Calculated properties

Ta5Ga2Si in Fmmm, #69, neutral Si vacancy, 32 atoms per supercell by GGA-PBEsol (remark: doubtful: it relaxed to a cell whose proportions differ from the given one's by over 8%) => N(E) within ~0.4 eV of EF 0.550 states/eV per atom